Computed values

| compound | symmetry | system | theory | remark | result |
|---|---|---|---|---|---|
| enargite-type Cu3PS4 | - | - | M08-HX | - | calculated largest gap near E_F 4.852 eV; calculated highest occupied to lowest unoccupied eigenvalue gap 4.852 eV |
| CV2 | P-3m1 | Cl substituting for C, 1 in 9 | r²SCAN | - | unit-cell edge length a 2.919 Å; unit-cell edge length c 4.512 Å; average distance from the dopant site to its 6 nearest neighbors 2.189 Å; relative change in volume per atom 3.180 % |
| CsAlH2 | Cmcm | - | r²SCAN | - | calculated band-gap energy 1.03 eV |
| WSSe | Pnma | - | r2SCAN+D3(BJ) | - | average volume per atom 19.4 A^3/atom |
| NbP2 | P-1 | - | HSE | - | calculated band-gap energy 0.00 eV |
| VWSn | I4/mmm | (101) facet, 9.4 Å thick film | HSE | - | electron work function 3.79 eV |
| MnRhP | Pnma | (010) surface, 3.6 Å film | GGA-PBEsol | - | electron work function 4.56 eV |
| Bi2Sn3As6 | Cm | - | HSE | - | electronic DOS in a window of about ±0.4 eV centered on the Fermi energy 0.196 states/eV per atom |
| La6InPbGe | P-6 | - | r2SCAN+SOC | - | electronic DOS in a window of about ±0.4 eV centered on the Fermi energy 1.141 states/eV per atom; ΔE_mix vs. P-62m La6InGe2 and P-62m La6InPb2 1.020 meV per atom |
| FeSbSe | P2_1/c | - | HSE | - | calculated largest gap near E_F 1.272 eV; calculated highest occupied to lowest unoccupied eigenvalue gap 1.272 eV |
| In6O | R-3m | - | SG4 | doubtful | electronic DOS in a window of about ±0.4 eV centered on the Fermi energy 0.362 states/eV per atom |
| Y2Zn6Ge3 | P-62m | (10-10) facet, 6.5 Å thick film | HSE | - | electronic DOS in a window of about ±0.2 eV centered on the Fermi energy 0.345 states/eV per atom |